r²SCAN on HSE06 geometries predicts that a Fe–Si defect pair (Fe_Ga–Si_Ga) in wurtzite gallium mononitride (#186) (charge +1, spin 5/2, about C1 symmetry, nucleus: Ga with 4 N at 1.95 Å, 3.2 Å from the atom with the most spin) has a quadrupole coupling eQVzz/h of ⁶⁹Ga of -2.06 MHz and a net spin on the atom (in its Voronoi cell) of 0.011 electrons.

DD-PBE0 on HSE06 geometries predicts that a Fe–Li defect pair (Fe_Ga–Li_i) in monoclinic gallium sesquioxide (charge +1, spin 5/2, on the Ga site with 6 O at a mean 2.00 Å, about C1 symmetry, nucleus: Ga with 4 O at 1.83 to 1.86 Å, 3.3 Å from the atom with the most spin) has a quadrupole coupling eQVzz/h of ⁶⁹Ga of 13.3 MHz and a net spin on the atom (in its Voronoi cell) of 0.006 electrons.